Simulation summary

With GGA-PBEsol, we obtain for a neutral Mg vacancy in Ba3Mg2Al7 [C2/m] (36-atom cell, from the pure elements) (remark: doubtful) an energy of formation of 1.0 eV.

With r²SCAN, we obtain for neutral Ge on the Ru site (Ge(Ru)) in Ca₂RuNiGe₂ [P4̄m2] (24-atom cell, from the pure elements) an energy of formation of 0.7 eV.

Calculations on a neutral N interstitial (Nᵢ) in NbMoPt₁₄ [P4/mmm] (32-atom cell, from the pure elements) with PET-OMAD-S (machine-learned potential) yield an energy of formation of 2.3 eV.

Calculations on a neutral vacancy on the Al sublattice (V(Al)) in ScIn₂AlN₄ [P3m1] (32-atom cell, from the pure elements) with GGA-PBEsol (remark: doubtful) yield an energy of formation of 8.0 eV.